{"formula": "half-Heusler SnInLi", "sg": "#216", "xc": "r²SCAN+rVV10", "density [g/cm3]": 5.32, "decomposition energy ΔEd (compound minus competing phases) [meV/atom]": -42, "atomisation energy per atom [eV atom⁻¹]": 2.86, "D(EF) [per eV per atom]": 0.02}
{"formula": "monazite-type calcium selenate", "measured": "CaSeO4 (tetragonal, I41/a): density 3.93 g/cm³", "xc": "DFT (r2SCAN)", "density [g/cm3]": 3.86, "decomposition energy ΔEd (compound minus competing phases) [meV/atom]": 342, "atomisation energy per atom [eV atom⁻¹]": 4.14}